ferroelectric t-PbTiO3(001) (P4mm) between (001)-oriented platinum plates with no voltage across them, 17 cation planes thick, ending in TiO2, fcc Pt strained to fit the film, abrupt single-domain model, with Zr in place of all the outermost cations at its top interface, polarized away from the top interface, planes counted from the interface that the polarization points away from by r2SCAN+rVV10 (remark: not checked against measurements) => cation ⟨q_Bader⟩ in cation layer 7 2.29 e, cation ⟨q_Bader⟩ in cation layer 8 1.43 e, cation ⟨q_Bader⟩ in cation layer 9 2.29 e, cation ⟨q_Bader⟩ in cation layer 10 1.43 e, cation ⟨q_Bader⟩ in cation layer 11 2.29 e, cation ⟨q_Bader⟩ in cation layer 12 1.43 e
an adlayer of N(CH3)2 on Al-terminated Al3Ti(110), 1.4 nm² cell by RPBE//rev-vdW-DF2 (remark: not checked against measurements) => mean energy of formation per adspecies at a surface density of 5.7 nm⁻², relative to CH4(g), NH3(g) and H2(g) 2.73 eV, mean energy of formation per adspecies at a surface density of 6.4 nm⁻², relative to CH4(g), NH3(g) and H2(g) 3.09 eV
bare Mo(110), reaction MoO2Cl2 → MoOCl2* + O* at a full inhibitor layer of trichloro(propyl)silane (bound by Si(nPr)Cl3 → SiC3H7* + 3 Cl*; 2.0 per nm²), 1.54 nm² cell, gas at 10 Pa by transition-state theory on rev-vdW-DF2//r2SCAN+rVV10 (remark: not checked against measurements; its electronic state is in doubt; the inhibitors move aside, over an unknown barrier; the product can fall back, so it assumes a further step that takes 1 s; with estimated vibrations) => log10(r_net / s⁻¹) per site at 250 °C, competing reactions neglected -2.2, log10(r_net / s⁻¹) per site at 400 °C, competing reactions neglected -4.9, log10(r_net / s⁻¹) per site at 550 °C, competing reactions neglected -6.6
In-Ga-Zn oxide (amorphous, 1:3:2 metal atomic ratio), O atom (bonded to 2 In and 1 Ga; 3.18 Å from the defect) at interstitial H (charge +1; as a hydroxyl; nearest metals Zn at 2.5 Å, In at 2.5 Å, Ga at 2.5 Å, Zn at 2.6 Å and In at 2.7 Å) by DFT-r2SCAN (remark: not checked against measurements; a learned potential made the glass; without the cell's charged background, about 0.2 eV higher per unit of positive charge; with the core hole its sign may differ) => O 1s BE shift (initial state only) vs. mean O BE of the defect-free film -0.43 eV, O 1s BE shift (initial state only, same atom, defective minus pristine) -0.16 eV